Q: What does r2SCAN meta-GGA give for V6Au (10-10) (R-3) (d_slab = 6.4 Å)?
A: The work function Φ is 4.35 eV.

Task: estimate the OFR2 result for a (0001) film of Cu2Sn3 (about 8 Å thick, with Ag for the outermost Cu).
Answer: work function Φ 3.82 eV